Relaxed structures from a DFT study of a free-standing 1.27 nm thick (101) film of Os2Al3 (I4/mmm); 21 atomic layers, both faces Al-terminated and cut 0.59 Å above the next Al layer

They can include metastable forms, forms that only their symmetry keeps from distorting, and reference structures, such as a clean host or a free molecule. Many lattices were held, and may come from another functional.

A film (13 Al and 8 Os atoms), relaxed in PBEsol:
21
Lattice="3.1061 0 0 1.5531 7.2484 0 0 0 27.1" pbc="T T F"
Al 3.106 2.507 7.805
Al 3.106 5.561 8.1
Os 1.553 0.802 8.736
Os 1.553 3.898 9.252
Al 1.553 6.523 9.967
Al 3.106 1.998 10.517
Al 3.106 4.696 11.119
Os 1.553 0.19 11.739
Os 1.553 3.126 12.344
Al 1.553 5.866 12.965
Al 3.106 1.331 13.55
Al 3.106 4.044 14.135
Os 3.106 6.784 14.756
Os 1.553 2.472 15.361
Al 1.553 5.215 15.981
Al 3.106 0.664 16.583
Al 3.106 3.388 17.133
Os 3.106 6.012 17.848
Os 1.553 1.86 18.364
Al 1.553 4.35 19
Al 3.106 0.155 19.295

A film (13 Al and 8 Os atoms), relaxed in r2SCAN:
21
Lattice="3.1061 0 0 1.5531 7.2484 0 0 0 27.1" pbc="T T F"
Al 3.106 2.512 7.815
Al 3.106 5.556 8.118
Os 1.553 0.798 8.722
Os 1.553 3.899 9.249
Al 1.553 6.53 9.968
Al 3.106 1.993 10.521
Al 3.106 4.698 11.117
Os 1.553 0.182 11.737
Os 1.553 3.135 12.342
Al 1.553 5.869 12.967
Al 3.106 1.331 13.55
Al 3.106 4.042 14.133
Os 3.106 6.776 14.758
Os 1.553 2.48 15.363
Al 1.553 5.212 15.983
Al 3.106 0.669 16.579
Al 3.106 3.381 17.132
Os 3.106 6.011 17.851
Os 1.553 1.864 18.378
Al 1.553 4.355 18.982
Al 3.106 0.15 19.285

A film (13 Al and 8 Os atoms, net moment 0.9 μB), relaxed in r2SCAN:
21
Lattice="3.1061 0 0 1.5531 7.2484 0 0 0 27.1" pbc="T T F"
Al 3.106 2.515 7.814
Al 3.106 5.549 8.119
Os 1.553 0.796 8.715
Os 1.553 3.896 9.25
Al 1.553 6.524 9.967
Al 3.106 2.002 10.535
Al 3.106 4.699 11.121
Os 1.553 0.182 11.73
Os 1.553 3.134 12.345
Al 1.553 5.869 12.965
Al 3.106 1.331 13.55
Al 3.106 4.042 14.135
Os 3.106 6.776 14.755
Os 1.553 2.48 15.37
Al 1.553 5.212 15.979
Al 3.106 0.66 16.565
Al 3.106 3.387 17.133
Os 3.106 6.015 17.85
Os 1.553 1.867 18.385
Al 1.553 4.362 18.981
Al 3.106 0.147 19.286
